[PBEsol] CsUO3Br [P21/m, no. 11] (remark: doubtful): hole eff. mass (directional harmonic avg.) = 4.896 mₑ
[LDA] Ag3Al [C2/c], neutral Ag vacancy (next to 8 Ag and 4 Al), 32-atom cell, Ag-rich (remark: doubtful: it includes the strain energy of another functional's geometry): formation energy E_f = 1.1 eV
[HSE06] LaYCd6 [P4/mmm, no. 123]: elastic stiffness constant C33 = 78.34 GPa, elastic stiffness constant C44 = 35.74 GPa, Poisson's ratio (Hill) = 0.296, v_L (polycrystal) = 3.467 km/s, aggregate shear-wave velocity V_S = 1.865 km/s, Debye temperature derived from elastic moduli = 214.4 K
[r2SCAN+SOC] Sc4Rh2PtGa [R-3m, no. 166], neutral vacancy on the gallium sublattice, 32-atom cell: density of states within about 0.4 eV of the Fermi energy = 0.505 states/eV per atom
[HISS] SrCa3Cu4(11-20) [P3m1, no. 156], 10.4 Å film: calculated band gap E_g = 0.0 eV
[PBEsol] W2MoVO8 [Cmm2, no. 35]: atomic volume = 11 Å3/atom
[r2SCAN] Sc6RhAs2(10-10) [P-62m, no. 189], 6.3 Å film: density of states within about 0.2 eV of the Fermi energy = 0.953 states/eV per atom
[HSE12] hexagonal germanium dioxide, substitutional bismuth on the germanium site, 1 in 9: calculated largest energy gap near the Fermi level = 2.317 eV, calculated HOMO-LUMO gap = 1.765 eV, net spin magnetisation per cell = 1 μB, maximum local spin moment = 0.246 μB; vs measured: undoped GeO2 (hexagonal, quartz type, P3121): band gap 6.6 eV
[HSE06] Mg2Zn4S3Se3 [Cm, no. 8], neutral vacancy on the selenium sublattice (next to 1 Mg and 3 Zn), 48-atom cell, from the pure elements: formation energy E_f = 3.8 eV
[PBEsol] Cs2ReFBr5 [I4mm, no. 107] (remark: not the ground state): formation energy = -1.4 eV/atom
[HISS+SOC] HfZr3Se8 [R-3m], sheet, 3 layers: CBM depth below vacuum = 5.2 eV
[PBEsol] γ′-tetracobalt nitride, substitutional cadmium on the cobalt site (12-fold site), 1 in 32 (remark: doubtful): net spin magnetisation per cell = 45.86 μB
[r2SCAN] SrO2 (strontium peroxide) [Cmcm, no. 63], (100) face, 10.3 Å film: VBM depth below vacuum = 4.3 eV
[r2SCAN+SOC] rock-salt strontium polonide(001), 13.5 Å film: CBM depth below vacuum = 2.5 eV
[r2SCAN] inverse perovskite Sc3InN, substitutional germanium on the indium site, 1 in 7: density of states within about 0.4 eV of the Fermi energy = 0.471 states/eV per atom
[PBEsol] LiSc2Ni [P4/mmm, no. 123]: atomic volume = 18 Å3/atom